{"compound": "Si-terminated bare CoSi2(111) surface (outermost trilayer Si-Co-Si)", "system": "surface Co atom (bonded to 7 Si, and to C of the adsorbate; 0.3 Å below the adsorbate-free surface's top heavy atom) beside reacted W(CO)6 (split into C5O5W (on Co and Si) and CO (on Co)), coverage = 0.91/nm2", "method": "r2SCAN+rVV10", "remark": "other products may be lower", "shortest bond length Co-Si [Å]": 2.31, "longest bond length Co-Si [Å]": 2.58, "bond length Co-C (to the adsorbate) [Å]": 1.73}